1. Si: silicon with 3 B and 1 Ga added, and 3 Si removed, structure fc012e: r2SCAN energy relative to the initial configuration -0.80 eV
2. GaN: the GaN(10−10) surface with 1 O and 3 H added, structure fdec89: PBEsol energy relative to the initial configuration -0.53 eV
3. SiO2: α-quartz with 1 C and 3 N added, and 2 O removed, structure 96a2f7: PBEsol energy relative to the initial configuration -0.08 eV
4. HfO2: polar orthorhombic HfO2 with 1 O and 2 Ti added, and 2 Hf removed, in charge state −2, structure 220112: PBEsol energy relative to the initial configuration -0.16 eV
5. SiC: 4H-SiC with 3 C added and 1 Si removed, structure f81ccb: PBEsol energy relative to the initial configuration -4.41 eV
6. AlN: AlN with 1 Sc and 2 H added, and 1 Al removed, in charge state +2, structure 074b87: PBEsol energy relative to the initial configuration -0.27 eV
7. WSe2: monolayer WSe2 with 2 O added and 1 Se removed, structure 2ec58f: PBEsol energy relative to the initial configuration -0.19 eV
8. Al2O3: α-Al2O3 with 1 C, 2 O and 2 H added, and 1 Al removed, in charge state −1, structure e5f225: PBEsol energy relative to the initial configuration 0.17 eV
9. TiN: the TiN(001) surface with 1 Hf, 1 N and 2 H added, structure 83aded: PBEsol energy relative to the initial configuration 0.29 eV
10. CdTe: CdTe with 1 As and 3 Se added, and 3 Te removed, in charge state +1, structure 92e316: PBEsol energy relative to the initial configuration -0.08 eV
11. MgO: MgO with 2 B and 1 H added, and 3 Mg removed, in charge state −2, structure 2013ef: PBEsol energy relative to the initial configuration -3.05 eV
12. In2O3: In2O3 with 1 Ga, 1 Sn and 1 H added, and 2 In and 1 O removed, in charge state +2, structure adae2e: PBEsol energy relative to the initial configuration -0.68 eV
13. C: diamond with 1 C and 3 H added, in charge state +1, structure c35d9f: PBEsol energy relative to the initial configuration -2.34 eV
14. MoS2: monolayer MoS2 with 3 O and 1 Si added, structure f7639e: r2SCAN energy relative to the initial configuration -0.10 eV
15. ZrO2: monoclinic ZrO2 with 2 O, 1 Si and 1 H added, and 1 Zr removed, in charge state −1, structure 6381ce: PBEsol energy relative to the initial configuration 0.61 eV